Computed values

magnesium scandium fluoride MgSc2F8 (space group No. 38) / DFT-r2SCAN / net spin moment 0.00 μB per atom
sodium cadmium phosphide NaCd4P3 (space group No. 166) / DFT-r2SCAN / net spin moment 0.00 μB per atom
Ti2TaRe (space group I4/mmm) / DFT-r2SCAN / net spin moment 0.00 μB per atom
rubidium bismuth fluoride RbBiF4 (space group No. 11) / rev-vdW-DF2 / net spin moment 0.00 μB per atom
Ba(SeH)I (space group No. 62) / r2SCAN+rVV10 / net spin moment 0.00 μB per atom
lithium cobalt fluoride Li3CoF5 (space group No. 4) / r2SCAN+U / net spin moment 0.00 μB per atom
YCCl (space group No. 12) / r2SCAN+rVV10 / net spin moment 0.00 μB per atom
intermetallic AuGa5 (space group No. 140) / DFT-PBEsol / net spin moment 0.00 μB per atom
CsCaAuHg3 (space group P6/mmm) / DFT-r2SCAN / net spin moment 0.00 μB per atom
calcium palladium nitride CaPdN (space group No. 123) / r2SCAN+rVV10 / net spin moment 0.00 μB per atom
NiAl2 (space group Fm-3m) / DFT-r2SCAN / net spin moment 0.00 μB per atom
tantalum tungsten telluride TaW2Te6 (space group No. 8) / rev-vdW-DF2 / net spin moment 0.00 μB per atom
yttrium germanide Y3Ge5 (space group No. 189) / DFT-r2SCAN / net spin moment 0.00 μB per atom
spinel CdIn2Se4 (space group No. 227) / r2SCAN+rVV10 / net spin moment 0.00 μB per atom
yttrium sulfide Y2S (space group No. 166) / DFT-r2SCAN / net spin moment 0.00 μB per atom
Heusler Cu2ZrAl / DFT-PBE / net spin moment 0.00 μB per atom